Crystal & Case & Theory & Remark & ⁷⁵As NQCC [MHz] & Electric field gradient asymmetry parameter & ∫(ρ↑ − ρ↓) dV over the atom's Voronoi cell [electrons] \\
\hline
ZB GaAs & (S$_{As}$ + H$_{i}$) complex, charge +1, spin 1/2, about C3v symmetry, nucleus: As with 4 Ga at 2.42 to 2.46 Å, 3.64 Å from the atom with the most spin, mean of 3 alike & HSE & this charge is never the stable one & 12.8 & 0.64 & 0.005 \\